Calculated properties

Crystal, Symmetry, Case, Method, Electron effective mass m* [m_0]
AlScGe2O7, No. 5, -, MS1, 0.43
ordered Sr3As1.5P0.5, No. 8, -, r²SCAN, 0.44
AcLaTl2Te3Se, No. 12, +1% biaxial strain in the (001) plane, r²SCAN, 0.80
C5H4N2O3Se2, P-1, -, r2SCAN+D4, 2.83